Compound  Symmetry  Case  Theory  Remark  Substitution energy [eV]
filled skutterudite LaRu4As12  Im-3  Ir substituting for Ru, 1 in 8  r2SCAN+SOC  doubtful: it includes the strain energy of another functional's geometry  -0.88